With PBEsol, we obtain for MoTaNb₂ (C2/m) (with the lattice vectors of Nb₂WMo) a resistivity ρ at 300 K of 11 micro-ohm cm.